First-principles data

Q: What does harmonic transition-state theory on RPBE//rev-vdW-DF2 give for the reaction Ru(cyclo[C(CH(CH3)2)CHCHC(CH2)CHCH])* → Ru* + cyclo[C(CH(CH3)2)CHCHC(CH2)CHCH]* on Ru(0001)?
A: The lg(k_fwd/s⁻¹) at 200 °C is 9.0, the lg(k_fwd/s⁻¹) at 300 °C is 9.7, the lg(k_fwd/s⁻¹) at 400 °C is 10.1 and the log10 of the reverse rate coefficient in s⁻¹ per surface site at 300 °C, for unit coverages of the reacting species is 6.9.